hybrid DFT (HSE06) gives the lanthanum oxide La₂O [P4/mmm] (remark: doubtful: it includes the strain energy of another functional's geometry) a ΔH_f of -1.9 eV/atom. PET-OMat-S (machine-learned potential) gives the Ni-Ag-In compound NiAg₃In₂ [P3̄m1] (remark: without LO-TO splitting) an ω_max(Γ) of 151 1/cm. DFT (r2SCAN) predicts that WCo2Ni [I4/mmm] has a cell volume per atom of 11 Å^3/atom. DFT (LDA) gives ordered Ga₀.₅Al₀.₅Sb [I4̄2d] a hole effective mass (harmonic mean over directions) of 0.116 mₑ, a G_VRH of 31.91 GPa, a modulus of elasticity (Hill average) of 80.76 GPa, a relative energy E_rel (reference: P4̄m2 structure) of -3.85 meV/atom and an isotropic Poisson ratio (VRH) of 0.265. vdW-DF-C09 predicts that ScFBrI [R3m] has a cell volume per atom of 22 Å^3/atom. DFT (r2SCAN) gives the Sc-Ti-Zn-Al compound ScTiZn₄Al₂ [P4/mmm] a theoretical band gap E_g of 0.0 eV. hybrid DFT (HSE06) gives BaAgP [P-6m2] a theoretical band gap E_g of 0.7 eV. HISS gives Sn4GeTe5 [I4] a theoretical minimum direct band gap of 0.875 eV. PET-OMAD-S (machine-learned potential) predicts that CrVNb₄C₂N₄ [Cm] (-1.5% isotropic strain within the (100) plane) has a min. optical phonon freq. at Γ (imag. as negative) of 175.0 1/cm. WC predicts that the manganese silicide Mn₅Si [Cmmm] has a magnetic moment of 0.5 μB/atom. r²SCAN+D3(BJ) predicts that TeSe₂ [C2/m] (-1% uniaxial deformation along [001]) has a distance from Se to its farthest first-shell neighbor of 2.395 angstrom and an average transverse strain of 0.710 %. DFT-PBEsol predicts that zinc blende SiC (+3% isotropic strain within the (111) plane) has an E_strain of 32.10 meV/atom and an average in-plane normal stress (+ tensile, − compressive) of 15.63 GPa. rVV10 gives α-As₂Se₃ (ε = -3% along [001], all other strain components zero) a min. optical phonon freq. at Γ (imag. as negative) of 14.53 1/cm. r²SCAN+SOC predicts that AuIn2Ga [R3m] has a ΔH_f of -0.1 eV/atom. GAM predicts that Zn₄HgSSe₄ [R3m] has a ΔH_f of -0.4 eV/atom. DFT (r2SCAN) gives the Ta-Rh compound Ta₅Rh [P4/mmm] a D(E) averaged from about 0.2 eV below to about 0.2 eV above E_F of 0.773 states/eV per atom, a direction-averaged Drude plasma frequency of 5.702 eV, an in-plane Drude plasma frequency of 6.322 eV, a ħω_p,c of 4.195 eV, a (ρλ)_avg over directions of 8.954 10⁻¹⁶ Ω m² and a ρ_0λ within the basal plane of 7.139 10⁻¹⁶ Ω m².